HSE06 run on Al5Ga3PAs7 (space group #6), -0.8% [001] uniaxial strain finished: longest P–neighbour distance in the first coordination sphere = 2.413 Å, average lateral strain = 0.175 %
HSE06 run on BaSeP2O8 (space group #12), (001) biaxial strain, ε = -1.5% finished: longest P–neighbour distance in the first coordination sphere = 1.551 Å, strain along the (001) plane normal = 0.972 %
r²SCAN run on GaIn5P4Sb2 (space group #25), (010) biaxial strain, ε = +1.6% finished: longest P–neighbour distance in the first coordination sphere = 2.609 Å, strain along the (010) plane normal = -0.994 %
r²SCAN run on NbP2 (space group #12), (001) biaxial strain, ε = +1% finished: longest P–neighbour distance in the first coordination sphere = 2.938 Å, strain along the (001) plane normal = -0.711 %
r²SCAN run on Al5GaP4As2 (space group #8), (001) biaxial strain, ε = +1% finished: longest P–neighbour distance in the first coordination sphere = 2.410 Å, strain along the (001) plane normal = -0.774 %
r²SCAN run on RuCrP (space group #62), pressurized to 5 GPa finished: longest P–neighbour distance in the first coordination sphere = 2.645 Å, ΔV/V = -2.508 %
r²SCAN run on ordered InP0.5As0.5 (space group #6), (001) biaxial strain, ε = +0.8% finished: longest P–neighbour distance in the first coordination sphere = 2.588 Å, strain along the (001) plane normal = -0.461 %
r²SCAN run on Sc2PSe (space group #59), (001) biaxial strain, ε = -0.75% finished: longest P–neighbour distance in the first coordination sphere = 2.664 Å, strain along the (001) plane normal = 0.471 %
r²SCAN run on Ga3BN3P (space group Cm), at 3 GPa finished: longest P–neighbour distance in the first coordination sphere = 1.929 Å, ΔV/V = -1.873 %
r²SCAN run on In4AlPAs4 (space group Cm), +2% biaxial strain in the (001) plane finished: longest P–neighbour distance in the first coordination sphere = 2.605 Å, strain along the (001) plane normal = -1.741 %
r²SCAN run on Ag3P11 (space group #8), (100) biaxial strain, ε = -2% (remark: doubtful: the result may have an error that comes from the set-up or the analysis) finished: longest P–neighbour distance in the first coordination sphere = 2.542 Å